{"compound": "TiPt₂S₂Se₄", "space_group": "P3m1", "method": "LDA", "volume [Å³ per atom]": 19.1}